Relaxed structures from a DFT study of AlCl2F adsorbed on Al-terminated NiAl(100)

They can include metastable forms and reference structures, such as a clean host or a free molecule. Learned potentials proposed many of the starting structures, and made any amorphous part.

A slab (Al49Cl2FNi36), relaxed in rev-vdW-DF2 with the first 48 atoms held:
88
Lattice="10.3862 0 0 -3.9947 9.5872 0 0 0 25" pbc="T T F"
Al 1.997 0.4 6
Al 5.992 1.198 6
Al -0.399 1.997 6
Al 3.595 2.796 6
Al 7.59 3.595 6
Al 1.198 4.394 6
Al 5.193 5.193 6
Al -1.198 5.992 6
Al 2.796 6.791 6
Al 6.791 7.59 6
Al 0.399 8.389 6
Al 4.394 9.188 6
Ni 0 0 7.44
Ni 3.995 0.799 7.44
Ni 7.989 1.598 7.44
Ni 1.598 2.397 7.44
Ni 5.593 3.196 7.44
Ni -0.799 3.995 7.44
Ni 3.196 4.794 7.44
Ni 7.19 5.593 7.44
Ni 0.799 6.392 7.44
Ni 4.794 7.19 7.44
Ni -1.598 7.989 7.44
Ni 2.397 8.788 7.44
Al 1.997 0.4 8.881
Al 5.992 1.198 8.881
Al -0.399 1.997 8.881
Al 3.595 2.796 8.881
Al 7.59 3.595 8.881
Al 1.198 4.394 8.881
Al 5.193 5.193 8.881
Al -1.198 5.992 8.881
Al 2.796 6.791 8.881
Al 6.791 7.59 8.881
Al 0.399 8.389 8.881
Al 4.394 9.188 8.881
Ni 0 0 10.321
Ni 3.995 0.799 10.321
Ni 7.989 1.598 10.321
Ni 1.598 2.397 10.321
Ni 5.593 3.196 10.321
Ni -0.799 3.995 10.321
Ni 3.196 4.794 10.321
Ni 7.19 5.593 10.321
Ni 0.799 6.392 10.321
Ni 4.794 7.19 10.321
Ni -1.598 7.989 10.321
Ni 2.397 8.788 10.321
Al 4.401 9.19 11.747
Al 2.027 0.413 11.774
Al 5.982 1.207 11.766
Al -0.397 1.995 11.782
Al 3.59 2.792 11.798
Al 7.572 3.607 11.761
Al 1.189 4.376 11.762
Al 5.189 5.171 11.777
Al -1.205 5.98 11.755
Al 2.801 6.799 11.752
Al 6.795 7.587 11.766
Al 0.406 8.405 11.757
Ni 0.049 0.014 13.226
Ni 7.972 1.624 13.229
Ni 3.137 4.817 13.238
Ni 0.812 6.392 13.165
Ni 4.796 7.17 13.201
Ni -1.579 7.983 13.194
Ni 4.044 0.8 13.33
Ni 1.56 2.386 13.316
Ni -0.829 3.956 13.252
Ni 7.185 5.604 13.295
Ni 2.411 8.818 13.26
Ni 5.602 3.168 13.351
Al 4.453 9.162 14.519
Al 2.035 0.364 14.624
Al 3.564 2.827 14.623
Al 7.59 3.653 14.613
Al 1.147 4.418 14.608
Al 5.14 5.211 14.599
Al -1.155 6.015 14.567
Al 2.785 6.817 14.598
Al 6.804 7.6 14.616
Al 0.403 8.341 14.59
Al 6.034 1.171 14.663
Al -0.401 1.934 14.74
F 7.743 3.613 16.451
Cl 6.557 0.972 16.954
Al 8.675 2.098 16.959
Cl 9.144 2.226 19.015

A slab (Al49Cl2FNi36), relaxed in rev-vdW-DF2 with the first 48 atoms held:
88
Lattice="10.3862 0 0 -3.9947 9.5872 0 0 0 25" pbc="T T F"
Al 1.997 0.4 6
Al 5.992 1.198 6
Al -0.399 1.997 6
Al 3.595 2.796 6
Al 7.59 3.595 6
Al 1.198 4.394 6
Al 5.193 5.193 6
Al -1.198 5.992 6
Al 2.796 6.791 6
Al 6.791 7.59 6
Al 0.399 8.389 6
Al 4.394 9.188 6
Ni 0 0 7.44
Ni 3.995 0.799 7.44
Ni 7.989 1.598 7.44
Ni 1.598 2.397 7.44
Ni 5.593 3.196 7.44
Ni -0.799 3.995 7.44
Ni 3.196 4.794 7.44
Ni 7.19 5.593 7.44
Ni 0.799 6.392 7.44
Ni 4.794 7.19 7.44
Ni -1.598 7.989 7.44
Ni 2.397 8.788 7.44
Al 1.997 0.4 8.881
Al 5.992 1.198 8.881
Al -0.399 1.997 8.881
Al 3.595 2.796 8.881
Al 7.59 3.595 8.881
Al 1.198 4.394 8.881
Al 5.193 5.193 8.881
Al -1.198 5.992 8.881
Al 2.796 6.791 8.881
Al 6.791 7.59 8.881
Al 0.399 8.389 8.881
Al 4.394 9.188 8.881
Ni 0 0 10.321
Ni 3.995 0.799 10.321
Ni 7.989 1.598 10.321
Ni 1.598 2.397 10.321
Ni 5.593 3.196 10.321
Ni -0.799 3.995 10.321
Ni 3.196 4.794 10.321
Ni 7.19 5.593 10.321
Ni 0.799 6.392 10.321
Ni 4.794 7.19 10.321
Ni -1.598 7.989 10.321
Ni 2.397 8.788 10.321
Al -1.197 5.98 11.748
Al 2.012 0.409 11.792
Al 5.981 1.209 11.774
Al -0.4 1.997 11.764
Al 3.58 2.781 11.794
Al 7.579 3.593 11.757
Al 1.202 4.376 11.758
Al 5.192 5.176 11.77
Al 2.797 6.796 11.752
Al 6.796 7.611 11.759
Al 0.408 8.406 11.764
Al 4.4 9.191 11.781
Ni 3.185 4.81 13.218
Ni 7.193 5.636 13.187
Ni 0.796 6.378 13.164
Ni 4.798 7.176 13.224
Ni -1.562 7.962 13.214
Ni 2.41 8.82 13.242
Ni 0.001 0.034 13.285
Ni 7.986 1.59 13.262
Ni 1.53 2.393 13.322
Ni 5.547 3.166 13.331
Ni -0.785 3.973 13.263
Ni 4.043 0.793 13.355
Al 7.573 3.664 14.513
Al 2.019 0.358 14.613
Al 3.529 2.819 14.629
Al 1.203 4.441 14.601
Al 5.191 5.213 14.612
Al -1.187 5.98 14.602
Al 2.774 6.796 14.588
Al 6.822 7.589 14.596
Al 0.426 8.326 14.601
Al 6.035 1.202 14.68
Al -0.454 1.998 14.672
Al 4.432 9.085 14.667
F 6.378 1.237 16.509
Al 7.964 0.37 16.978
Cl -0.82 2.124 17.002
Cl 3.713 9.401 19

A slab (Al49Cl2FNi36), relaxed in rev-vdW-DF2 with the first 48 atoms held:
88
Lattice="10.3862 0 0 -3.9947 9.5872 0 0 0 25" pbc="T T F"
Al 1.997 0.4 6
Al 5.992 1.198 6
Al -0.399 1.997 6
Al 3.595 2.796 6
Al 7.59 3.595 6
Al 1.198 4.394 6
Al 5.193 5.193 6
Al -1.198 5.992 6
Al 2.796 6.791 6
Al 6.791 7.59 6
Al 0.399 8.389 6
Al 4.394 9.188 6
Ni 0 0 7.44
Ni 3.995 0.799 7.44
Ni 7.989 1.598 7.44
Ni 1.598 2.397 7.44
Ni 5.593 3.196 7.44
Ni -0.799 3.995 7.44
Ni 3.196 4.794 7.44
Ni 7.19 5.593 7.44
Ni 0.799 6.392 7.44
Ni 4.794 7.19 7.44
Ni -1.598 7.989 7.44
Ni 2.397 8.788 7.44
Al 1.997 0.4 8.881
Al 5.992 1.198 8.881
Al -0.399 1.997 8.881
Al 3.595 2.796 8.881
Al 7.59 3.595 8.881
Al 1.198 4.394 8.881
Al 5.193 5.193 8.881
Al -1.198 5.992 8.881
Al 2.796 6.791 8.881
Al 6.791 7.59 8.881
Al 0.399 8.389 8.881
Al 4.394 9.188 8.881
Ni 0 0 10.321
Ni 3.995 0.799 10.321
Ni 7.989 1.598 10.321
Ni 1.598 2.397 10.321
Ni 5.593 3.196 10.321
Ni -0.799 3.995 10.321
Ni 3.196 4.794 10.321
Ni 7.19 5.593 10.321
Ni 0.799 6.392 10.321
Ni 4.794 7.19 10.321
Ni -1.598 7.989 10.321
Ni 2.397 8.788 10.321
Al 2.014 0.404 11.75
Al 5.991 1.203 11.765
Al -0.413 1.987 11.758
Al 3.595 2.805 11.763
Al 7.588 3.59 11.783
Al 1.209 4.398 11.768
Al 5.182 5.194 11.772
Al -1.207 5.987 11.754
Al 2.8 6.811 11.785
Al 6.782 7.575 11.763
Al 0.415 8.395 11.757
Al 4.393 9.174 11.786
Ni 1.566 2.38 13.2
Ni -0.789 3.989 13.225
Ni 0.773 6.393 13.208
Ni -1.587 7.994 13.171
Ni -3.949 9.571 13.204
Ni 4.024 0.795 13.272
Ni 7.962 1.587 13.276
Ni 5.604 3.202 13.288
Ni 3.197 4.845 13.305
Ni 7.163 5.568 13.263
Ni 4.81 7.151 13.324
Ni 2.379 8.852 13.306
Al 3.537 2.797 14.528
Al 2.016 0.394 14.602
Al -0.393 1.968 14.597
Al 1.18 4.393 14.61
Al -1.209 6.006 14.59
Al 2.748 6.842 14.616
Al 6.846 7.596 14.592
Al 0.365 8.362 14.596
Al 4.446 9.178 14.602
Al 5.981 1.235 14.674
Al 7.681 3.607 14.677
Al 5.194 5.166 14.676
Cl 5.844 1.366 17.015
Cl 5.134 4.988 17.017
Al 6.941 3.462 17.078
F 7.494 3.569 18.645

A slab (Al49Cl2FNi36), relaxed in rev-vdW-DF2 with the first 48 atoms held:
88
Lattice="10.3862 0 0 -3.9947 9.5872 0 0 0 25" pbc="T T F"
Al 1.997 0.4 6
Al 5.992 1.198 6
Al -0.399 1.997 6
Al 3.595 2.796 6
Al 7.59 3.595 6
Al 1.198 4.394 6
Al 5.193 5.193 6
Al -1.198 5.992 6
Al 2.796 6.791 6
Al 6.791 7.59 6
Al 0.399 8.389 6
Al 4.394 9.188 6
Ni 0 0 7.44
Ni 3.995 0.799 7.44
Ni 7.989 1.598 7.44
Ni 1.598 2.397 7.44
Ni 5.593 3.196 7.44
Ni -0.799 3.995 7.44
Ni 3.196 4.794 7.44
Ni 7.19 5.593 7.44
Ni 0.799 6.392 7.44
Ni 4.794 7.19 7.44
Ni -1.598 7.989 7.44
Ni 2.397 8.788 7.44
Al 1.997 0.4 8.881
Al 5.992 1.198 8.881
Al -0.399 1.997 8.881
Al 3.595 2.796 8.881
Al 7.59 3.595 8.881
Al 1.198 4.394 8.881
Al 5.193 5.193 8.881
Al -1.198 5.992 8.881
Al 2.796 6.791 8.881
Al 6.791 7.59 8.881
Al 0.399 8.389 8.881
Al 4.394 9.188 8.881
Ni 0 0 10.321
Ni 3.995 0.799 10.321
Ni 7.989 1.598 10.321
Ni 1.598 2.397 10.321
Ni 5.593 3.196 10.321
Ni -0.799 3.995 10.321
Ni 3.196 4.794 10.321
Ni 7.19 5.593 10.321
Ni 0.799 6.392 10.321
Ni 4.794 7.19 10.321
Ni -1.598 7.989 10.321
Ni 2.397 8.788 10.321
Al 1.182 4.383 11.744
Al 2.806 6.814 11.738
Al 0.409 8.4 11.736
Al 1.984 0.398 11.75
Al 6.024 1.212 11.788
Al -0.431 1.989 11.793
Al 3.612 2.806 11.758
Al 7.593 3.57 11.806
Al 5.208 5.182 11.767
Al -1.212 5.964 11.754
Al 6.784 7.584 11.762
Al 4.392 9.225 11.828
Ni 0.814 6.395 13.132
Ni -1.591 7.957 13.147
Ni 3.975 0.801 13.201
Ni 1.628 2.404 13.208
Ni 3.164 4.837 13.164
Ni 4.797 7.176 13.2
Ni 5.605 3.193 13.318
Ni -0.812 3.974 13.308
Ni 7.183 5.599 13.306
Ni 2.403 8.806 13.255
Ni 6.384 9.585 13.279
Ni 8.002 1.568 13.673
Al 0.376 8.333 14.547
Al 2.054 0.346 14.568
Al 5.818 1.15 14.623
Al -0.21 2.016 14.627
Al 3.548 2.847 14.591
Al 1.215 4.451 14.572
Al 5.12 5.214 14.599
Al -1.145 6.026 14.586
Al 2.76 6.793 14.597
Al 6.831 7.593 14.622
Al 7.569 3.7 14.677
Al 4.431 8.985 14.797
Al 8.025 1.425 16.306
F 7.655 3.276 16.465
Cl 5.842 1.096 17.023
Cl -0.223 1.963 17.027

A slab (Al49Cl2FNi36), relaxed in rev-vdW-DF2 with the first 48 atoms held:
88
Lattice="10.3862 0 0 -3.9947 9.5872 0 0 0 25" pbc="T T F"
Al 1.997 0.4 6
Al 5.992 1.198 6
Al -0.399 1.997 6
Al 3.595 2.796 6
Al 7.59 3.595 6
Al 1.198 4.394 6
Al 5.193 5.193 6
Al -1.198 5.992 6
Al 2.796 6.791 6
Al 6.791 7.59 6
Al 0.399 8.389 6
Al 4.394 9.188 6
Ni 0 0 7.44
Ni 3.995 0.799 7.44
Ni 7.989 1.598 7.44
Ni 1.598 2.397 7.44
Ni 5.593 3.196 7.44
Ni -0.799 3.995 7.44
Ni 3.196 4.794 7.44
Ni 7.19 5.593 7.44
Ni 0.799 6.392 7.44
Ni 4.794 7.19 7.44
Ni -1.598 7.989 7.44
Ni 2.397 8.788 7.44
Al 1.997 0.4 8.881
Al 5.992 1.198 8.881
Al -0.399 1.997 8.881
Al 3.595 2.796 8.881
Al 7.59 3.595 8.881
Al 1.198 4.394 8.881
Al 5.193 5.193 8.881
Al -1.198 5.992 8.881
Al 2.796 6.791 8.881
Al 6.791 7.59 8.881
Al 0.399 8.389 8.881
Al 4.394 9.188 8.881
Ni 0 0 10.321
Ni 3.995 0.799 10.321
Ni 7.989 1.598 10.321
Ni 1.598 2.397 10.321
Ni 5.593 3.196 10.321
Ni -0.799 3.995 10.321
Ni 3.196 4.794 10.321
Ni 7.19 5.593 10.321
Ni 0.799 6.392 10.321
Ni 4.794 7.19 10.321
Ni -1.598 7.989 10.321
Ni 2.397 8.788 10.321
Al 6.794 7.589 11.742
Al 4.392 9.19 11.742
Al 2.007 0.407 11.767
Al 5.985 1.2 11.768
Al -0.396 2.009 11.767
Al 3.61 2.802 11.77
Al 7.586 3.598 11.78
Al 1.198 4.41 11.77
Al 5.177 5.177 11.77
Al -1.195 5.986 11.768
Al 2.788 6.77 11.77
Al 0.404 8.387 11.78
Ni 0.003 0.005 13.144
Ni 8.002 1.592 13.232
Ni 1.621 2.431 13.224
Ni 7.15 5.631 13.202
Ni 4.795 7.192 13.187
Ni -1.608 7.998 13.231
Ni 2.448 8.766 13.202
Ni 3.953 0.81 13.286
Ni 5.593 3.181 13.321
Ni -0.772 3.96 13.286
Ni 3.178 4.767 13.34
Ni 0.785 6.387 13.32
Al 6.023 1.143 14.568
Al 7.601 3.613 14.609
Al 5.202 5.229 14.603
Al -1.262 5.999 14.568
Al 2.825 6.814 14.603
Al 6.766 7.625 14.6
Al 0.412 8.406 14.609
Al 4.436 9.178 14.6
Al 1.925 0.373 14.666
Al -0.396 1.921 14.667
Al 3.617 2.772 14.656
Al 1.168 4.405 14.656
Al 1.266 1.904 16.868
Cl 3.613 2.509 16.951
Cl 0.926 4.303 16.951
F 0.955 1.436 18.436
